Q: What does DFT (PBE) give for YScAlInN<sub>4</sub> (Pmm2, #25)?
A: The mean high-frequency relative permittivity is 8.440 and the long-wavelength refractive index n<sub>∞</sub> averaged over polarisation directions is 2.905.

Task: estimate the WC result for BaMgSi (100) (P4/nmm, #129) (6.9 Å film) (remark: doubtful: it includes the strain energy of another functional's geometry).
Answer: surface formation energy 0.88 J/m²

Q: What does DFT (PBEsol) give for InAuNiSn (P3m1, #156)?
A: The DOS near E<sub>F</sub> (about ±0.2 eV) is 0.503 states/eV per atom and the mean magnitude of the group velocity on the Fermi surface is 7.617 10⁵ m/s.

Task: estimate the DFT (PBEsol) result for a neutral silicon-on-germanium antisite (Si<sub>Ge</sub>) (site 2 of 2) in GeSi<sub>4</sub> (R3m, #160) (40-atom cell).
Answer: average outward displacement of the defect's nearest neighbors -0.035 Å and maximum host-atom displacement Δr<sub>max</sub> 0.042 Å

Q: What does DFT (PBE) give for Li<sub>4</sub>Si<sub>2</sub>PN<sub>3</sub> (Amm2, #38)?
A: The orientationally averaged effective hole mass (harmonic average) is 0.901 m_0.

Task: estimate the HSEsol result for TiSiC<sub>2</sub> (11-20) (P3m1, #156) (6.5 Å film).
Answer: computed energy band gap 1.65 eV

Task: estimate the DFT (PBEsol) result for antimony on the titanium site (Sb<sub>Ti</sub>) in cubic strontium titanate (1 in 7) (remark: doubtful).
Answer: total spin magnetic moment of the cell 0.356 μB and maximum atom-resolved spin moment 0.055 μB

Task: estimate the TPSS result for Pd substituting for Hf in anatase HfO2 (I41/amd) (under -0.5% of biaxial strain in the (001) plane, 1 in 10) (remark: doubtful: it includes the strain energy of another functional's geometry).
Answer: energy of substitution 10.99 eV

Task: estimate the DFT (PBE) result for a neutral antimony-on-bismuth antisite (Sb<sub>Bi</sub>) (site 1 of 3) in a sheet of Bi<sub>3</sub>SbTe<sub>6</sub> (20-atom cell).
Answer: VBM depth below vacuum 5.25 eV

Task: estimate the DFT (PBE) result for a neutral As vacancy (next to 1 As, 1 Os and 2 Ru) in OsRuAs4 (P2/m) (24-atom cell).
Answer: average outward displacement of the defect's nearest neighbors 0.170 Å and maximum host-atom displacement Δr<sub>max</sub> 0.283 Å

Task: estimate the revTPSS result for the (001) surface of HZO (HfZrO<sub>4</sub>) (P2<sub>1</sub>/c, #14) (10.7 Å film).
Answer: VBM depth below vacuum 6.54 eV

Task: estimate the r2SCAN meta-GGA result for the neutral manganese vacancy (V<sub>Mn</sub>) in manganese sulfide (MnS) (R-3m, #166) (28-atom cell) (remark: doubtful: the moment doesn't fit the electron count, so bands are partly filled on this k-mesh).
Answer: total spin magnetic moment of the cell 3.854 μB and maximum atom-resolved spin moment 4.239 μB

In experiments on bulk GaP (phase not stated), the band gap is 2.32 eV (77 K).
Task: estimate the HSE06@PBE result for the (0001) surface of gallium phosphide (GaP) (R-3m, #166) (6.3 Å film).
Answer: computed energy band gap 2.21 eV

Q: What does DFT (PBEsol) give for a (001) film of BaSi (about 10 Å thick, with La for the outermost Ba) (remark: doubtful)?
A: The DOS near E<sub>F</sub> (about ±0.2 eV) is 0.286 states/eV per atom.

Task: estimate the DFT (PBEsol) result for In<sub>2</sub>Ga<sub>3</sub>P<sub>5</sub> (11-20) (R3m, #160) (4.0 Å film).
Answer: E<sub>vac</sub> − E<sub>CBM</sub> 3.78 eV

Task: estimate the PET-MAD-S 1.6 (machine-learned potential) result for the neutral selenium vacancy (V<sub>Se</sub>) (next to 2 Sn and 1 Zr) in a sheet of ZrSnSe<sub>4</sub> (36-atom cell, from the pure elements).
Answer: formation energy E<sub>f</sub> 0.90 eV

Task: estimate the r2SCAN meta-GGA result for the neutral niobium vacancy (V<sub>Nb</sub>) in NbW (Cmmm, #65) (32-atom cell, W-rich) (remark: doubtful: it includes the strain energy of another functional's geometry).
Answer: formation energy E<sub>f</sub> 3.80 eV

Q: What does HSE06 hybrid DFT give for the neutral selenium vacancy (V<sub>Se</sub>) in a sheet of HfSSe (36-atom cell) (remark: doubtful: the step to a band edge, which was taken from another method's bands, may not hold here)?
A: The VBM depth below vacuum is 4.83 eV.

Task: estimate the DFT (PBE) result for carbon on the nitrogen site (C<sub>N</sub>) in wurtzite indium nitride (1 in 18) (remark: doubtful).
Answer: total spin magnetic moment of the cell 0.344 μB and maximum atom-resolved spin moment 0.060 μB

Task: estimate the DFT (PBE) result for HfTiV<sub>2</sub>O<sub>8</sub> (Immm, #71).
Answer: formation enthalpy -2.76 eV atom⁻¹

Q: What does r2SCAN meta-GGA give for a sheet of MoSeTe (R3m, #160) (3 layers) (remark: doubtful)?
A: The VBM depth below vacuum is 3.49 eV.

Task: estimate the r2SCAN meta-GGA result for the neutral silicon vacancy (V<sub>Si</sub>) in Si<sub>2</sub>GeO<sub>6</sub> (C2, #5) (36-atom cell).
Answer: computed widest gap in the density of states around E<sub>F</sub> 2.822 eV and computed energy of the lowest unoccupied state relative to the highest occupied state 0.748 eV

Task: estimate the HSE06@PBE result for Sn<sub>2</sub>SiGeO<sub>8</sub> (Imm2, #44).
Answer: computed energy band gap 3.16 eV

Q: What does DFT (PBEsol) give for Mg<sub>2</sub>MnB<sub>6</sub> (C2/m, #12)?
A: The cell volume per atom is 8.7 Å^3/atom.